At the r²SCAN+SOC level, a neutral Al vacancy (13-fold site) in LaIr2CoAl4 (space group R-3m) (32-atom cell, from the pure elements) shows a defect formation energy of 3.7 eV.
At the PET-MAD-S 1.6 (machine-learned potential) level, neutral V_Ag (site 1 of 3) in Ag5 Mg1 Y4 (space group P4/mmm, tetragonal) (40-atom simulation cell, with respect to the elemental phases) shows a defect formation energy of 1.4 eV.
According to PET-OMat-S (machine-learned potential), neutral Al_Ge in Cu2Sb-type manganese aluminum germanide (space group P4/nmm, tetragonal) (24-atom simulation cell, with respect to the elemental phases) has a defect formation energy of 0.1 eV.
At the PET-OMat-S (machine-learned potential) level, a neutral Hf-on-Sn antisite in Hf6RhSn2 (space group P-62m) (27-atom cell, from the pure elements) shows a defect formation energy of 1.3 eV.
According to r²SCAN, neutral Mg_Zn (8-fold site) in Ba1 Mg6 Zn4 (space group P-6m2, hexagonal) (33-atom simulation cell, with respect to the elemental phases) has a defect formation energy of 0.5 eV.
According to r²SCAN+rVV10, neutral V_W (site 2 of 3) in tungsten(IV) selenide (space group P-6m2, hexagonal) (supercell size: 36 atoms, chemical potential limit: Se-rich) (remark: doubtful) has a defect formation energy of 3.2 eV.
At the HSE06 level, neutral V_Si (site 2 of 6) in ordered Sn0.25Si0.75 (space group P1, triclinic) (supercell size: 32 atoms, chemical potential limit: Sn-rich) (remark: doubtful: it includes the strain energy of another functional's geometry) shows a defect formation energy of 2.4 eV.
According to HSE06, neutral N_i in Ge2 Ni3 Pd3 Si1 (space group P31m, trigonal) (27-atom simulation cell, with respect to the elemental phases) (remark: doubtful: it includes the strain energy of another functional's geometry) has a defect formation energy of 3.8 eV.
At the SCAN level, neutral V_Si (site 3 of 4) in C1 Si4 (space group C2/m, monoclinic) (supercell size: 30 atoms, chemical potential limit: Si-rich) (remark: doubtful: it includes the strain energy of another functional's geometry) shows a defect formation energy of 1.6 eV.
At the PBEsol level, a neutral F interstitial in Mg3CdZn2Se6 (space group Cm) (36-atom cell, from the pure elements) shows a defect formation energy of -2.6 eV.
According to PET-MAD-S 1.6 (machine-learned potential), neutral N_i in Nb2 Ru1 (space group I4/mmm, tetragonal) (supercell size: 27 atoms, chemical potential limit: Ru-rich) has a defect formation energy of -1.7 eV.
At the OFR2 level, a neutral Pd vacancy in PdTe4 (space group P-1) (30-atom cell, Pd-rich) (remark: doubtful: it includes the strain energy of another functional's geometry) shows a defect formation energy of 1.6 eV.
At the PET-OMat-S (machine-learned potential) level, a neutral Co vacancy in Nb2RhCo (space group P4/mmm) (32-atom cell, from the pure elements) shows a defect formation energy of 1.6 eV.
At the MACE-MPA-0+D3(BJ) (machine-learned potential) level, neutral V_Zn (site 8 of 8) in ordered ZnS0.375Te0.625 (space group Pm, monoclinic) (32-atom simulation cell, with respect to the elemental phases) shows a defect formation energy of 1.8 eV.
At the PBEsol level, neutral V_Zr in ordered Zr0.5Ti0.5Fe (space group P4/mmm, tetragonal) (32-atom simulation cell, with respect to the elemental phases) shows a defect formation energy of 2.9 eV.
According to r²SCAN, neutral In_As (site 1 of 3) in Al1 As3 In5 Sb3 (space group Pm, monoclinic) (24-atom simulation cell, with respect to the elemental phases) (remark: doubtful) has a defect formation energy of 1.7 eV.
According to HSE06, neutral V_Zn (site 4 of 4) in ordered Cd0.125Zn0.875O (space group Pmm2, orthorhombic) (32-atom simulation cell, with respect to the elemental phases) (remark: doubtful: it includes the strain energy of another functional's geometry) has a defect formation energy of 7.0 eV.
According to PBEsol, neutral V_Sc (14-fold site) in ordered Sc4.5Al1.5N (space group P-3m1, trigonal) (28-atom simulation cell, with respect to the elemental phases) has a defect formation energy of 2.9 eV.
According to TM, neutral Sc_Bi in Ba4 Bi3 O12 Sc1 (space group Im-3m, cubic) (40-atom simulation cell, with respect to the elemental phases) (remark: doubtful: it includes the strain energy of another functional's geometry) has a defect formation energy of -6.2 eV.
According to PBEsol, neutral V_Cs in Bi2 Cs2 Lu2 S1 (space group I4/mmm, tetragonal) (35-atom simulation cell, with respect to the elemental phases) has a defect formation energy of 1.7 eV.
At the optB88-vdW level, a neutral B interstitial in Sc6ZnIn (space group P4/mmm) (32-atom cell, from the pure elements) (remark: doubtful: it includes the strain energy of another functional's geometry) shows a defect formation energy of -0.2 eV.
According to HSE06, a neutral Ti-on-Nb antisite (site 2 of 3) in Ti4Nb3 (space group P21/m) (28-atom cell, Nb-rich) (remark: doubtful: it includes the strain energy of another functional's geometry) has a defect formation energy of 0.0 eV.
At the rVV10 level, neutral V_S in Hf1 S2 Se2 Ti1 (space group C2/m, monoclinic) (36-atom simulation cell, with respect to the elemental phases) shows a defect formation energy of 2.9 eV.
At the SOGGA level, neutral Se_i in Ge4 S1 Se4 Sn1 (space group Cm, monoclinic) (30-atom simulation cell, with respect to the elemental phases) (remark: doubtful: it includes the strain energy of another functional's geometry) shows a defect formation energy of 1.4 eV.